DFT results

compound & space group & system & theory & principal ¹⁷O hyperfine value (smallest in size) [MHz] & principal ¹⁷O hyperfine value (middle in size) [MHz] & principal ¹⁷O hyperfine value (largest in size) [MHz] & core-polarization part of the isotropic ¹⁷O hyperfine coupling [MHz] \\
\hline
α-quartz SiO2 & P3221 & N on O's site next to interstitial Li, charge +1, spin 1/2, about C1 symmetry, nucleus: O with 2 Si at 1.61 to 1.62 Å, 2.65 Å from the atom with the most spin & HSE & -5.92 & -6.21 & -19.2 & 3.17 \\